Calculated properties

A surface O atom (bonded to C and Si; 1.3 Å below the surface's top heavy atom; one of 4 alike) of α-cristobalite SiO2(101) with 4.9 OCH3 per nm² was studied in r²SCAN on r²SCAN+rVV10 geometries, where its Bader effective charge of oxygen in the ground state equals -1.40 e and its net Bader charge of the core-ionized oxygen atom, core-hole charge included equals -0.78 e.